{"compound": "PtSiS", "space_group": "Pca21", "method": "PET-MAD-S 1.6 (machine-learned potential)", "atomic volume [Å^3/atom]": 16.4}